We ran HSE on a neutral gallium self-interstitial (Ga_i) in Y3TiGa12 in P4/mmm, no. 123 (pure-element reservoirs, 32-atom supercell) (remark: doubtful: it includes the strain energy of another functional's geometry) and found that its E_form is 0.7 eV.
We ran GGA-PBEsol on a neutral Ta vacancy (site 1 of 3) in Ta5Cr in Cmmm (24-atom cell, Ta-rich) and found that its E_form is 3.9 eV.
When a neutral gallium self-interstitial (Ga_i) in Ba8ZnGa2 in P-1, no. 2 (pure-element reservoirs, 33-atom supercell) is calculated with GGA-PBEsol, the E_form is -0.4 eV.
We ran GGA-PBEsol on a neutral strontium vacancy (VSr) in ordered Ba0.5Sr0.5Te in R3m, no. 160 (pure-element reservoirs, 28-atom supercell) (remark: doubtful) and found that its E_form is 5.9 eV.
When neutral antisite Rb on the K sublattice in H₆IrK₂Rb in Fm3̄m, #225 (relative to the pure elements, supercell of 30 atoms) is calculated with DFT-LDA (remark: doubtful: it includes the strain energy of another functional's geometry), the E_form is -0.1 eV.
When a neutral arsenic vacancy (VAs) (next to 2 Ga and 2 In) in InGa7As2Sb6 in P1, no. 1 (pure-element reservoirs, 32-atom supercell) is calculated with r²SCAN, the E_form is 2.7 eV.
When a neutral iron vacancy (VFe) (next to 8 Fe) in Fe5Co2Ni in I4/mmm, no. 139 (pure-element reservoirs, 32-atom supercell) is calculated with optPBE-vdW (remark: doubtful: it includes the strain energy of another functional's geometry), the E_form is 1.5 eV.
When neutral vanadium on the molybdenum site in V5Mo in P-3m1, no. 164 (36-atom cell, V-rich growth conditions) is calculated with MS1 (remark: doubtful: it includes the strain energy of another functional's geometry), the E_form is 0.0 eV.